First-principles data

We ran PET-MAD-S 1.6 (machine-learned potential) on WNbCN [P4/mmm, tetragonal] and found that its stiffness matrix element C11 is 315.3 GPa, its stiffness matrix element C12 is 318.0 GPa, its stiffness matrix element C13 is 141.0 GPa, its stiffness matrix element C33 is 645.8 GPa and its stiffness matrix element C44 is 38.19 GPa. When Ba₂SrTeO₆ [R3̄, rhombohedral] is calculated with WC (remark: doubtful: it includes the strain energy of another functional's geometry), the ΔEf is -2.4 eV per atom.